{"formula": "Ca2MgS3", "sg": "P-3m1", "case": "at 300 K", "xc": "DFT (r2SCAN)", "phonon thermal conductivity [W/m·K]": 8.9, "isotopically pure lattice thermal conductivity [W/m·K]": 9.1, "lattice thermal conductivity κL for 100 nm grains [W/m·K]": 6.8, "lattice heat diffusivity [mm²/s]": 4.9, "constant-volume heat capacity [MJ/(m³ K)]": 1.79, "specific-heat-weighted anharmonic phonon linewidth in percent of frequency": 1.3}